First-principles data

According to r²SCAN on r²SCAN+rVV10 geometries, a surface O atom (bonded to 2 Hf, and to Hf of the adsorbate; 0.6 Å below the adsorbate-free surface's top heavy atom) beside the adsorbed product of the step O-H* + HfI4 → O-HfI3* + HI on hydroxylated (-111) surface of monoclinic HfO₂ with 2.3 terminal and 2.3 bridging OH groups per nm² (coverage 0.76 per nm²) (remark: the product may have lower forms) has a Bader atomic charge q(O) in the electronic ground state of -1.27 e and a Bader charge of O with the core hole (hole charge included) of -0.78 e.